Calculated properties

When the Ni-Ga compound NiGa2 [P4/mmm] is calculated with MACE-MPA-0 (machine-learned potential), the lowest ω_opt(Γ) (< 0 if imaginary) is 79.41 cm-1. We ran SOGGA on the Nb-Cr compound Nb15Cr [Cmmm] and found that its calculated band-gap energy is 0.00 eV. When GeIr7Si6 [P4/mmm] is calculated with PBEsol, the average volume per atom is 13.4 A^3/atom. We ran GFN1-xTB (tight binding) on As3B5NP [Imm2] and found that its average volume per atom is 11.4 A^3/atom.